DFT results

- gas-phase reaction Pd(PMe3)4 → Pd(PMe3)3 + PMe3: PBE0-D3(BJ) Pd-P distance to the leaving ligand in the reactant 2.307 Å, total Wiberg-Mayer bond order to the leaving ligand 0.41, relaxed force constant of the bond that breaks 122 N/m, Bader charge on the leaving ligand in the reactant 0.09 e, electronic dissociation energy to unrelaxed fragments 139 kJ/mol